DFT results

formula & symmetry & method & formation energy [eV/atom] & observed \\
\hline
Cs₄CdGa₁₂Bi₆P₄ & I-43m & DFT-r2SCAN & -0.32 & - \\
Chevrel-phase HgMo₆S₈ & - & DFT-r2SCAN & -0.74 & - \\
Hf₄C₃ & R-3m & DFT-r2SCAN & -0.94 & - \\
Sn4PS2Cl & C2 & r2SCAN+rVV10 & -0.40 & - \\
La₃Ni₄P₄ & Immm & DFT-r2SCAN & -1.17 & - \\
cadmium metasilicate (CdSiO₃) & P2₁/c & r2SCAN+rVV10 & -2.40 & formation enthalpy -1189 kJ/mol, or -2.465 eV/atom (monoclinic, 298 K) \\
Ti₂NbCN₂ & R3m & DFT-r2SCAN & -1.47 & - \\
K₃Li₂Nb₅O₁₅ & P4bm & DFT-r2SCAN & -2.77 & - \\
NaCa₂Ta₂NbN₆ & C2/m & DFT-r2SCAN & -1.30 & - \\
BeRe2O8 & P-3m1 & optB86b-vdW & -1.83 & - \\
Ag₂BeSiO₄ & I-4 & DFT-r2SCAN & -1.94 & - \\
NaLi2Zr3Se4S2 & Fddd & DFT-r2SCAN & -1.54 & - \\